DFT-HSE06 gives TaIrRhZn (Imm2) a cell volume per atom of 14.6 A^3/atom. DFT-PBEsol gives antiperovskite Sc₃AlC (Pm-3m) a cell volume per atom of 17.9 A^3/atom. B3LYP predicts that Sc₅InN₆ (P2/m) has a cell volume per atom of 11.8 A^3/atom. r²SCAN+rVV10 gives SbNS2F6 (C2/m) (at 3 GPa) a cell volume per atom of 14.3 A^3/atom. PET-OMAD-S (machine-learned potential) predicts that ordered CdSe₀.₂₅Te₀.₇₅ (Pm) has a cell volume per atom of 32.6 A^3/atom. PET-OMat-S (machine-learned potential) gives Ta3Cr (P4/mmm) (-1% biaxial strain in the (100) plane) a cell volume per atom of 16.5 A^3/atom. optPBE-vdW predicts that CdZnAlIn3O8 (R3m) has a cell volume per atom of 13.0 A^3/atom. MACE-MPA-0 (machine-learned potential) predicts that ZrTiW₂N₂ (Amm2) has a cell volume per atom of 13.3 A^3/atom. DFT-HSE06 gives Li₂Mg (Cmcm) a cell volume per atom of 20.7 A^3/atom. r²SCAN+SOC gives BaPdCuGa (R3m) a cell volume per atom of 23.3 A^3/atom. DFT-r2SCAN gives Ti₃Mg₂ (R-3m) (-0.8% biaxial strain in the (0001) plane) a cell volume per atom of 18.7 A^3/atom. PBEsol+D3(BJ) predicts that antiperovskite Mg₃NSb (at 2 GPa) has a cell volume per atom of 15.3 A^3/atom.